PBE gives KNbF6 (R3m) an E_f of -3.15 eV atom⁻¹.